Simulation summary

Within r²SCAN+rVV10, palladium vanadium telluride (PdV4Te8) in R-3m is found to have a Fermi-level DOS including spin-orbit effects of 0.68 per eV per atom.